First-principles data

* SnSSe [P2/m], +1% uniaxial strain along [001]: PBE+D3(BJ) (remark: without LO-TO splitting) top optical phonon 300 cm⁻¹